Computed values

## Cl⁻ formation by electron-impact ion-pair dissociation of MoCl5(THF) vapour, with MoCl4(THF)⁺ as the counter-ion, thf: tetrahydrofuran
ωB97M-V//ωB97X-D3(BJ) results
remark: not checked against measurements
0 K thermochemical limit for the reaction: 6.22 eV